At the r2SCAN level, Co3PbSn5 (space group C2/m) shows a maximum local moment m_max of 1.13 μB, a magnetization of 0.12 T, a magnitude of the spin polarization at the Fermi level of 67 % and an energy by which FM order is favored over the best competing order of 21 meV per magnetic atom.
At the the study of doping limits (r2SCAN, against HSE06's band edges) level, CaAs2P (space group P-1) shows an n-type doping limit below the conduction band minimum of -0.56 eV and a p-type doping limit above the VBM of -1.00 eV.